We ran MACE-MPA-0 (machine-learned potential) on tetragonal Nb4Au (I4/m, no. 87) and found that its energy of formation is -0.03 eV per atom.

We ran DFT-LDA on trigonal B8As7P (P3m1, no. 156) and found that its mean electron mass is 0.31 electron masses.

We ran PET-OMAD-S (machine-learned potential) on tetragonal In3Ga2Al2As7 (I-4m2, no. 119) (remark: without LO-TO splitting) and found that its top optical phonon is 359 cm⁻¹.

We ran HSE on CaMgS2 (Cmcm) and found that its lattice constant a is 4.073 Å, its lattice constant b is 15.85 Å, its lattice constant c is 5.523 Å, its density is 2.394 g/cm³ and its mean distance to the nearest neighbour is 2.522 Å.